Crystal  Space group  System  Theory  Result
CoGaGe  F-43m, No. 216  -  PBEsol+DMFT  maximum long-time d-shell magnetic moment in the paramagnetic phase 0.119 Bohr magnetons; largest instantaneous d-shell moment m_inst 1.340 Bohr magnetons; quasiparticle mass enhancement 1/Z 1.250
VTa2N3  R32, No. 155  -  PBEsol+DMFT  maximum long-time d-shell magnetic moment in the paramagnetic phase 0.062 Bohr magnetons; largest instantaneous d-shell moment m_inst 1.642 Bohr magnetons; quasiparticle mass enhancement 1/Z 1.121
HfTiZnIn  P4mm, No. 99  -  PBEsol+DMFT  maximum long-time d-shell magnetic moment in the paramagnetic phase 0.526 Bohr magnetons; largest instantaneous d-shell moment m_inst 1.756 Bohr magnetons; quasiparticle mass enhancement 1/Z 1.331
CaFeCoSiP  Imm2, No. 44  -  PBEsol+DMFT  maximum long-time d-shell magnetic moment in the paramagnetic phase 0.155 Bohr magnetons; largest instantaneous d-shell moment m_inst 1.672 Bohr magnetons; quasiparticle mass enhancement 1/Z 1.264
Cr2NiAu3Pd2  Fmmm, No. 69  -  PBEsol+DMFT  maximum long-time d-shell magnetic moment in the paramagnetic phase 4.304 Bohr magnetons; largest instantaneous d-shell moment m_inst 4.393 Bohr magnetons
KCuO2  Cmcm, No. 63  -  PBEsol+DMFT  maximum long-time d-shell magnetic moment in the paramagnetic phase 0.000 Bohr magnetons; largest instantaneous d-shell moment m_inst 0.826 Bohr magnetons
NbO  Pm-3m, No. 221  +0.5% [111] uniaxial strain  PBEsol+DMFT  maximum long-time d-shell magnetic moment in the paramagnetic phase 0.118 Bohr magnetons; largest instantaneous d-shell moment m_inst 1.582 Bohr magnetons; quasiparticle mass enhancement 1/Z 1.132
Zr3MoRu2  P4/mmm, No. 123  -  PBEsol+DMFT  maximum long-time d-shell magnetic moment in the paramagnetic phase 0.231 Bohr magnetons; largest instantaneous d-shell moment m_inst 1.776 Bohr magnetons; quasiparticle mass enhancement 1/Z 1.120